Simulation summary

## Y₈Si₃Ge₅O₂₈ [P1, triclinic]
PBEsol results
remark: doubtful
hole mass (harmonic mean over directions): 5.303 m_e

## Bi₅SbSe₃Te₆ [Cm, monoclinic]
LDA results
remark: doubtful: the gap is so narrow that the bands may be inverted
hole mass (harmonic mean over directions): 0.190 m_e

## Cu4Al2InGaO8 [C2/m]
SOGGA results
hole mass (harmonic mean over directions): 1.069 m_e

## Hf₂ZrS₃Se₃ [R3, rhombohedral]
r2SCAN+D3(BJ) results
hole mass (harmonic mean over directions): 0.334 m_e

## Sn₅S₆ [C2/m, monoclinic]
optB86b-vdW results
remark: doubtful: the gap is so narrow that the bands may be inverted
hole mass (harmonic mean over directions): 0.429 m_e

## Ba₂In₂O₅ [C2/m, monoclinic]
SCAN+rVV10 results
remark: doubtful
hole mass (harmonic mean over directions): 1.417 m_e

## Mg₂CdZnO₄ [P3m1, trigonal]
r²SCAN results
hole mass (harmonic mean over directions): 1.126 m_e

## ScNbCo₂Sb₂ [Pmn2₁, orthorhombic]
SOGGA results
remark: doubtful
hole mass (harmonic mean over directions): 1.164 m_e

## HfZrSe₄I₄ [P1, triclinic]
rev-vdW-DF2 results
hole mass (harmonic mean over directions): 0.904 m_e
energy of mixing from ZrSe2I2 and HfSe2I2 in the P-1 structure: 0.094 meV/atom

## SrUO₄ [R-3m, rhombohedral]
LDA results
remark: doubtful
hole mass (harmonic mean over directions): 1.426 m_e

## RbMgSb [P4/nmm]
r2SCAN+D3(BJ) results
hole mass (harmonic mean over directions): 0.526 m_e

## LiAgSO₄ [I-4, tetragonal]
WC results
remark: doubtful
hole mass (harmonic mean over directions): 7.168 m_e

## Ga2Te5 [C2/m]
r2SCAN+D4 results
hole mass (harmonic mean over directions): 0.305 m_e

## CaSn2Br6 [C2/m]
HSE06 results
remark: doubtful
hole mass (harmonic mean over directions): 0.846 m_e

## SrCuBiS₃ [P2₁/m, monoclinic]
HLE16 results
remark: doubtful
hole mass (harmonic mean over directions): 1.845 m_e

## Ag2Ga2SSe3 [C2]
WC results
hole mass (harmonic mean over directions): 0.220 m_e

## RbNaLiAsCl6 [R3]
LAK results
remark: doubtful
hole mass (harmonic mean over directions): 5.717 m_e

## Pb2SnSeTe2 [P3m1]
HISS+SOC results
remark: doubtful: the gap is so narrow that the bands may be inverted
hole mass (harmonic mean over directions): 0.060 m_e

## YSc₃Al₂N₆ [Pm, monoclinic]
PBEsol results
hole mass (harmonic mean over directions): 0.458 m_e
energy of mixing from YSc5N6 and YAl5N6 in the P2/m structure: 90.33 meV/atom

## RbKCaH₄ [I4mm, tetragonal]
r²SCAN results
remark: doubtful
hole mass (harmonic mean over directions): 2.136 m_e

## Ca₂MgWN₄ [Pmn2₁, orthorhombic]
PBEsol results
hole mass (harmonic mean over directions): 2.088 m_e

## K₃AgAu₂As₂ [C2/m, monoclinic]
PBEsol results
hole mass (harmonic mean over directions): 0.331 m_e
shear modulus (Hill average): 11.33 GPa
Young's modulus (Hill average): 29.78 GPa
highest zone-centre vibration of the computed cell: 234.3 cm⁻¹
energy of mixing from K3Au3As2 and K3Ag3As2 in the R-3m structure: -7.355 meV/atom
Poisson's ratio (Hill average): 0.315

## BiSb₇O₁₂ [P1, triclinic]
PBEsol results
hole mass (harmonic mean over directions): 1.211 m_e
energy of mixing from Bi2O3 and Sb2O3 in the P21/c structure: 0.401 meV/atom

## AgHgPS₄ [I-4, tetragonal]
r²SCAN results
hole mass (harmonic mean over directions): 0.663 m_e

## CuBiO₃ [P2₁/c, monoclinic]
PBEsol results
hole mass (harmonic mean over directions): 1.433 m_e
shear modulus (Hill average): 30.11 GPa
Young's modulus (Hill average): 72.63 GPa
Poisson's ratio (Hill average): 0.206
longitudinal speed of sound in a polycrystal: 3.203 km/s

## InAl₄As₃Sb₂ [C2, monoclinic]
MVS results
hole mass (harmonic mean over directions): 0.291 m_e

## Rb₃K₂CuAsP [R3m, rhombohedral]
r²SCAN results
remark: doubtful
hole mass (harmonic mean over directions): 1.488 m_e

## KNa₂YBr₅Cl [P1, triclinic]
HSE06 results
remark: doubtful
hole mass (harmonic mean over directions): 6.507 m_e

## Fe4TeSe3S4 [Cm]
mBEEF results
hole mass (harmonic mean over directions): 0.664 m_e
energy of mixing from FeSeS and FeTeS in the P2/m structure: 20.18 meV/atom

## MgAsSe3 [R-3]
rev-vdW-DF2 results
remark: doubtful
hole mass (harmonic mean over directions): 0.852 m_e

## CoSeBr [C2/m, monoclinic], 2D sheet, number of layers: 2
r2SCAN+rVV10 results
hole mass (harmonic mean over directions): 1.966 m_e

## Zn₂SnSe₂S₂ [P2, monoclinic]
r²SCAN results
hole mass (harmonic mean over directions): 0.382 m_e
median energy of the optical transitions: 5.667 eV
energy of mixing from Zn2SnSe4 and Zn2SnS4 in the P-42m structure: 5.619 meV/atom